DFT results

When the gas-phase dissociative electron attachment e⁻ + SbFBr2 → SbFBr⁻ + Br is calculated with PBE0-D3(BJ)//ωB97X-D3(BJ) (remark: not checked against measurements; a ground state's spin is unsure), the thermochemical threshold energy at 0 K is 1.28 eV.